We ran transition-state theory on HSE06-D3(BJ)//r2SCAN+rVV10 with a ωB97M-V cluster correction on the reaction O-WCl4* + N2H4 → O-WCl3(NHNH2)* + HCl (co-reactant's ligand exchange; following O-H* + WCl5 → O-WCl4* + HCl; the grafted W is bonded to one O and one OH of the surface) on hydroxylated (101) surface of α-cristobalite SiO2, 4.9 OH nm⁻², all single silanols (1.63 nm² supercell) (remark: r2SCAN+rVV10 missed its lab check on barriers; the products lie above the transition state; the saddle may be that of another motion) and found that its log10 k_ads→TS (k in s⁻¹) at 100 °C is -2.9, its log10 k_ads→TS (k in s⁻¹) at 200 °C is 0.5, its log10 k_ads→TS (k in s⁻¹) at 300 °C is 2.7 and its log10 k_ads→TS (k in s⁻¹) at 400 °C is 4.2.
When the reaction CH(CH3)2* → H* + C3H6(g) (β-hydride elimination; the group's β H atom goes to a surface Ge atom that is two bonds from its site) at the two atoms of one dimer (Ge-CH(CH3)2 and Ge-H) on (001)-(2×1) surface of Ge, clean away from the reaction site (2.56 nm² supercell) is calculated with transition-state theory on rev-vdW-DF2//r2SCAN+rVV10 (remark: not checked against measurements; the products lie above the transition state), the log10 of the rate constant in s⁻¹ at 300 °C is 0.1, the log10 of the rate constant in s⁻¹ at 400 °C is 2.0 and the log10 of the rate constant in s⁻¹ at 500 °C is 3.5.